Calculated properties

We ran vdW-DF2 on a neutral Hf-on-Ta antisite (site 3 of 3) in Hf2Ta3NbC6 [Pm] (24-atom cell) and found that its N(E) within ~0.4 eV of E_F is 0.274 states/eV per atom.
We ran GGA-PBEsol on InGaAl2N4 [P3m1] and found that its lattice parameter a is 3.223 Å and its lattice parameter c is 10.57 Å.
When B2 BeNi is calculated with GGA-PBEsol, the N(E) within ~0.2 eV of E_F is 0.482 states/eV per atom and the average electron speed at the Fermi level is 4.303 10⁵ m/s.
When Pb3S2Se [Immm] is calculated with GGA-PBEsol, the G_VRH is 31.55 GPa, the E_Hill is 80.07 GPa, the isotropic Poisson ratio (VRH) is 0.269, the polycrystalline longitudinal sound velocity is 3.543 km/s and the S-wave velocity of the polycrystalline material is 1.992 km/s.